| Compound | Symmetry | Method | Calculated band gap [eV] |
|---|---|---|---|
| Cs2 La2 S6 U1 | C2/m, monoclinic | r2SCAN+rVV10 | 0.89 |